[DFT-r2SCAN] silicon (space group Fd-3m) substitutionally doped with boron to 2.3×10²⁰ atoms/cm³ (0.463 atomic percent), periodically repeated neutral dopants, lattice constants fixed at the undoped r2SCAN values, no SOC (remark: the same calculation in HSE06 missed its lab check): computed energy gap change of the dopant-free host with an equal number of holes in a homogeneous neutralizing background = 0.005 eV, m*_opt (undoped host + jellium, same hole concentration) = 0.333 m_e, unscreened plasma energy of the undoped host at the same hole concentration with a jellium background = 0.975 eV
[DFT-r2SCAN] NiSi2 (nickel disilicide) [Fm-3m, #225], free-standing 0.61 nm diameter [100] nanowire, 12 atoms/cell, cell formula Ni4Si8 (remark: this method missed its lab check on elements' work functions; partly reconstructed from the ideal cut; magnetic here, unlike the bulk, perhaps spuriously): work function Φ = 4.80 eV
[r2SCAN+rVV10] clean Cu(111) surface, F atom (in FN; bonded to N) of reacted NF3 (split into FN (on Cu) and 2 × F (on Cu)), 1.14 nm⁻² coverage (remark: other products may be lower): d_F-N = 1.41 angstrom, height relative to the topmost heavy atom of the surface before adsorption = 2.6 angstrom
[DFT-HSE06] bixbyite indium sesquioxide, H_i-v_O complex, net magnetization 1 μB (q = +2), 0 μB (q = +1), metastable geometry for q = +2 (remark: one charge is never the lowest (negative U); the pair isn't bound at some charges; from an extrapolated curve; such values missed their lab check): reorganisation energy λ for q = +2, starting at the q = +1 equilibrium geometry = 2.58 eV, reorganisation energy λ for q = +1, starting at the q = +2 equilibrium geometry = 1.45 eV
[r2SCAN+rVV10] single H adatom on uncoated TiN(100) (remark: the program warned about an electronic state): shortest distance to an Ti atom at the transition state of the lowest-barrier hop = 2.08 angstrom, height above the topmost atom of the clean surface at the saddle point of the lowest-barrier hop = 1.51 angstrom, net Bader charge at the saddle point of the lowest-energy hopping path = -0.53 e, abs(μ_spin) on the adatom (Hirshfeld, easiest-hop saddle) = 0.00 μB
[DFT-r2SCAN] amorphous In-Zn oxide (In:Zn = 1:3), O atom (bonded to 4 Zn; 3.01 Å from the defect) at interstitial H (charge +1; as a hydroxyl; nearest metals Zn at 2.5 Å, Zn at 2.5 Å, Zn at 2.6 Å, Zn at 2.6 Å and Zn at 2.6 Å) (remark: such values missed their lab check; a learned potential made the glass; includes a lasting rearrangement of the glass): oxygen-17 quadrupolar coupling C_Q = -3.22 MHz, electric field gradient asymmetry parameter = 0.24
[LAK with a full core hole on r2SCAN geometries] a-InGaZnO4 (cooling rate 3 K/ps), O atom (of a hydroxyl; neighbours Zn at 1.94 Å (which has 4 O), In at 2.11 Å (5 O); H at 0.990 Å; 0.99 Å from the defect) at interstitial H (charge +1; as a hydroxyl; nearest metals Zn at 2.5 Å, In at 2.6 Å, Ga at 2.9 Å, Zn at 2.9 Å and Zn at 3.1 Å), 1 eV broadening, energies calibrated against the measured ZnO peak (remark: not checked against measurements; a learned potential made the glass; includes a lasting rearrangement of the glass): O K-edge absorption intensity at the top of peak 1 of 3 (as a cross section) = 0.78 Mb, σ_peak (O K-edge, 2nd of 3 peaks) = 1.31 Mb, O K-edge XANES peak cross-section (peak 3 of 3) = 0.71 Mb
[RPBE ΔSCF on r2SCAN+rVV10 geometries] bare RuAl(110), O atom (in OH; bonded to H, and to Al and 2 Ru of the surface; one of 2 alike) of reacted H2O2 (split into 2 × OH (on Al and Ru)), coverage 1.00 per nm² (remark: its lab check passed, but had no case like this; other products may be lower): binding energy of the O 1s photoemission line (zero at the Fermi level, calibrated using one measured line) = 532.22 eV
[r2SCAN+rVV10] amorphous SiO2 with 4.1 OH per nm², reaction O-H* + Ru(acac)2(CO)2 → O-Ru(acac)(CO)2* + Hacac (Ru(acac)2(CO)2 = bis(acetylacetonato)dicarbonylruthenium) at a full inhibitor layer of acetic acid (bound by AcOH + OH* → C2H3O2* + H2O; 3.4 per nm²), less one molecule per cell,, 1.45 nm² cell (remark: one patch of a glass that a learned potential made; the slab has a lower form): Bader net atomic charge of the reacting H at the saddle point = 0.68 e, Bader net atomic charge of the reacting Ru at the saddle point = 1.41 e
[ωB97M-V//ωB97X-D3(BJ)] dissociation of PH2Br⁻ into PH2 and Br⁻ in the gas phase (remark: not checked against measurements): ΔE_diss(0 K) = 0.38 eV
[a mean-field microkinetic model on r2SCAN+rVV10//rev-vdW-DF2 (worse than guessing on published processes)] thermal ALD of Rh on Rh(111) from Rh(EtCp)(CO)2, then N2H4, doses: 10 Pa for 2 s then 100 Pa for 10 s, with 5 s purges (remark: this model missed its lab check; the model has no sink for the precursor's carbon, so any that stays limits growth; the slab's lower magnetic state isn't used; self-limited growth, with solid C favoured): net growth per cycle of rhodium at a deposition temperature of 400 °C = 0.21 atoms/nm²
[LAK on r2SCAN geometries] amorphous In-Ga oxide (In:Ga = 3:1), O atom (neighbours Ga at 1.81 Å (which has 4 O), In at 2.06 Å (5 O), In at 2.37 Å (6 O); 2.35 Å from the defect) at interstitial H (charge -1; as H on metal; nearest metals In at 1.8 Å, In at 2.0 Å, Ga at 2.8 Å, In at 3.0 Å and Ga at 3.1 Å) (remark: such values missed their lab check; a learned potential made the glass; usually not the lowest form at this charge): oxygen-17 quadrupolar coupling C_Q = 4.50 MHz, electric field gradient asymmetry parameter = 0.76